HfCoNiSi2 (hafnium cobalt nickel silicide) (No. 119), (100) surface, 3.7 Å thick film
functional: GGA-PBEsol
WF: 4.46 eV

BaCd2Sb2 (P-3m1), (10-11) surface, 11.0 Å film
functional: GGA-PBEsol
surface energy: 0.33 J/m^2

SnSi4C5 (P3m1), In substituting for Sn, 1 in 4
functional: GGA-PBE
remark: doubtful: it includes the strain energy of another functional's geometry
substitution energy: 0.66 eV

ordered GeSe0.5Te0.5 (No. 11), sheet, thickness of 2 layers
functional: rev-vdW-DF2
remark: doubtful: the cells may differ in a second way, such as a distortion that only some of them made, so their differences needn't come from the stated change
harmonic average of the effective mass of holes over crystal directions: 0.097 m0

alpha-PbO2-type GeO2, (100) surface, 6.6 Å thick film
functional: HSE06@PBE
calculated band gap Eg: 3.48 eV
lab value: bulk GeO2 (rutile, P42/mnm): band gap = 4.68 eV

TaWC2 (tantalum tungsten carbide) (No. 12)
functional: GGA-PBEsol
N(E) within ~0.2 eV of EF: 0.344 states/eV per atom

PtSeTe (No. 156), (11-20) surface, 11.8 Å thick film
functional: PET-OMat-S (machine-learned potential)
surface energy: 0.82 J/m^2

Nb3CN2 (No. 38), vanadium-for-niobium substitution (next to 6 N), doped with 16.7% vanadium
functional: DFT-LDA
remark: doubtful: the average over energy may be far from the value at the Fermi level itself, and can even change the other way
N(E) within ~0.4 eV of EF: 0.447 states/eV per atom

ordered In0.5Ga0.25Sc0.125Al0.125N (No. 5)
functional: r²SCAN+D3(BJ)
mixing enthalpy with respect to I-4 In2GaAlN4 and I-4 In2GaScN4: 10.26 meV/atom

GdOF (No. 166), Gd_i^0, 24-atom supercell
functional: GGA-PBEsol
calculated largest spacing between adjacent energy levels near the Fermi level: 2.763 eV
calculated energy gap between occupied and unoccupied states: 0.000 eV

InGa2N3 (Cmc21), (100) surface, 5.0 Å film
functional: GGA-PBE
electron affinity: 4.82 eV

TaS2 (R-3m), sheet, 1 layer
functional: GGA-PBE
N(E) within ~0.2 eV of EF: 0.477 states/eV per atom

intermetallic NiZnSn2 (No. 164)
functional: r²SCAN
N(E) within ~0.2 eV of EF: 0.363 states/eV per atom
mean carrier speed at the Fermi energy: 9.362 10⁵ m/s

MgZnSSe (R3m)
functional: PBE+D3(BJ)
calculated band gap Eg: 1.87 eV

In2Ga5P7 (indium gallium phosphide) (No. 44), V_In^0, 28-atom supercell
functional: PBEsol+D3(BJ)
remark: doubtful
net magnetic moment of the simulation cell (spin only): 0.913 Bohr magnetons

HgTiN2 (mercury titanium nitride) (No. 156), (11-20) surface, 3.4 Å thick film
functional: DFT-LDA
VBM depth below vacuum: 4.77 eV